Calculated properties

Ta2FeCo2 (Immm), on the lattice of Zr2FeCo2; DFT-PBEsol; average DOS within approximately ±0.2 eV of the Fermi level: 1.200 states/eV per atom; spin polarisation in the vicinity of the Fermi level: -9.16 %; max. atomic spin moment ms: 2.227 μ_B